DFT results

the (111) surface of polar orthorhombic (Pca21) Hf0.5Zr0.5O2, polar axis c, with water at a chemical potential of -1.0 eV from a free molecule's energy at 0 K, lowest termination found, mean of both sides, with H⁺ taken off on the polarization's positive face and H⁺ added on its negative one
functional: r²SCAN+rVV10
remark: not checked against measurements
water coverage: 8.8 H2O per nm²

(100) surface of tetragonal (P42/nmc) ZrO2, indexed on the primitive cell, with water at a chemical potential of -1.0 eV from a free molecule's energy at 0 K, lowest termination found
functional: r²SCAN+rVV10
remark: not checked against measurements
water coverage: 8.0 H2O per nm²

(011) surface of antipolar orthorhombic (Pbca) HfO2, long axis a, with water at a chemical potential of -1.0 eV from a free molecule's energy at 0 K, lowest termination found
functional: r²SCAN+rVV10
remark: not checked against measurements
water coverage: 4.1 H2O per nm²

(112) surface of anatase (I41/amd) TiO2, with water at a chemical potential of -1.0 eV from a free molecule's energy at 0 K, lowest termination found
functional: r²SCAN+rVV10
remark: not checked against measurements
water coverage: 6.9 H2O per nm²

(01-12) surface of α (corundum, R-3c) Al2O3, with water at a chemical potential of -1.0 eV from a free molecule's energy at 0 K, lowest termination found
functional: r²SCAN+rVV10
remark: not checked against measurements
water coverage: 8.2 H2O per nm²